First-principles data

1. RbAuPaSe$_3$ [Cmcm, no. 63]: r²SCAN+rVV10 mean Bader basin volume (Rb) 27.2 Å³, mean Bader basin volume (Au) 24.0 Å³, mean Bader basin volume (Pa) 20.9 Å³, mean Bader basin volume (Se) 32.8 Å³
2. Sc$_2$Rh$_5$SnSi$_2$ [P4/mbm, no. 127]: r²SCAN mean Bader basin volume (Sc) 10.5 Å³, mean Bader basin volume (Rh) 19.2 Å³, mean Bader basin volume (Sn) 17.5 Å³, mean Bader basin volume (Si) 10.7 Å³